r2SCAN+U predicts that BaBiPuO6 (No. 163) has a Pu 6d electron count per atom (filled states) of 1.6, an occupied Pu 6d band center relative to the valence band maximum of -3.18 eV, a Pu 5f electron count per atom (filled states) of 4.7, an occupied Pu 5f band center relative to the valence band maximum of -1.67 eV, an O 2p electron count per atom (filled states) of 4.7 and an occupied O 2p band center relative to the valence band maximum of -1.93 eV.
r2SCAN predicts that Cu3Ag (No. 2) has a Cu 3d electron count per atom (filled states) of 9.8, an E_F-referenced center of mass of the occupied Cu 3d partial DOS of -2.82 eV, an Ag 4d electron count per atom (filled states) of 9.8 and an E_F-referenced center of mass of the occupied Ag 4d partial DOS of -5.33 eV.
r2SCAN+U+rVV10 predicts that TlCu(CO3)(OH) (P63/m) has a H 1s electron count per atom (filled states) of 0.3, an occupied H 1s band center relative to the valence band maximum of -6.70 eV, a C 2p electron count per atom (filled states) of 1.4, an occupied C 2p band center relative to the valence band maximum of -6.54 eV, an O 2p electron count per atom (filled states) of 4.9 and an occupied O 2p band center relative to the valence band maximum of -3.90 eV.
r2SCAN gives Na2PdIn8 (No. 123) a Pd 4d electron count per atom (filled states) of 9.3, an E_F-referenced center of mass of the occupied Pd 4d partial DOS of -3.55 eV, an In 5s electron count per atom (filled states) of 1.2, an E_F-referenced center of mass of the occupied In 5s partial DOS of -5.18 eV, an In 5p electron count per atom (filled states) of 2.0 and an E_F-referenced center of mass of the occupied In 5p partial DOS of -3.08 eV.
r2SCAN+U gives Pu7GeBr12 (No. 148) a Pu 6d electron count per atom (filled states) of 1.5, a Pu 5f electron count per atom (filled states) of 5.7, an E_F-referenced center of mass of the occupied Pu 5f partial DOS of -1.14 eV, a Ge 4s electron count per atom (filled states) of 1.2, an E_F-referenced center of mass of the occupied Ge 4s partial DOS of -8.09 eV and a Ge 4p electron count per atom (filled states) of 3.0.
r2SCAN gives Sr2CaAu (No. 62) an Au 5d electron count per atom (filled states) of 9.9 and an E_F-referenced center of mass of the occupied Au 5d partial DOS of -4.79 eV.
r2SCAN gives BaLaPd2 (No. 11) a Pd 4d electron count per atom (filled states) of 9.4 and an E_F-referenced center of mass of the occupied Pd 4d partial DOS of -3.11 eV.
r2SCAN gives TiVGeN (No. 164) a Ti 3d electron count per atom (filled states) of 2.8, an E_F-referenced center of mass of the occupied Ti 3d partial DOS of -2.93 eV, a V 3d electron count per atom (filled states) of 3.8, an E_F-referenced center of mass of the occupied V 3d partial DOS of -2.75 eV, a Ge 4s electron count per atom (filled states) of 1.5 and an E_F-referenced center of mass of the occupied Ge 4s partial DOS of -9.19 eV.
r2SCAN+U predicts that PbMn2F8 (No. 121) has a Pb 6s electron count per atom (filled states) of 1.9, an occupied Pb 6s band center relative to the valence band maximum of -4.80 eV, a Pb 6p electron count per atom (filled states) of 0.6, an occupied Pb 6p band center relative to the valence band maximum of -4.45 eV, a Mn 3d electron count per atom (filled states) of 4.7 and an occupied Mn 3d band center relative to the valence band maximum of -3.45 eV.
r2SCAN predicts that AgAuIn2O4 (No. 187) has an In 5p electron count per atom (filled states) of 0.7, an E_F-referenced center of mass of the occupied In 5p partial DOS of -4.88 eV, an O 2p electron count per atom (filled states) of 4.9 and an E_F-referenced center of mass of the occupied O 2p partial DOS of -4.28 eV.
r2SCAN+rVV10 predicts that C14H16N4O4Sn (No. 2) has a Sn 5p electron count per atom (filled states) of 1.1, an occupied Sn 5p band center relative to the valence band maximum of -4.00 eV, a C 2p electron count per atom (filled states) of 3.0, an occupied C 2p band center relative to the valence band maximum of -4.56 eV, an O 2p electron count per atom (filled states) of 4.5 and an occupied O 2p band center relative to the valence band maximum of -3.85 eV.
r2SCAN predicts that LaY3S4 (No. 65) has a La 5d electron count per atom (filled states) of 2.3, a La 4f electron count per atom (filled states) of 0.2, an E_F-referenced center of mass of the occupied La 4f partial DOS of -2.49 eV, an Y 4d electron count per atom (filled states) of 2.1, a S 3p electron count per atom (filled states) of 4.6 and an E_F-referenced center of mass of the occupied S 3p partial DOS of -5.32 eV.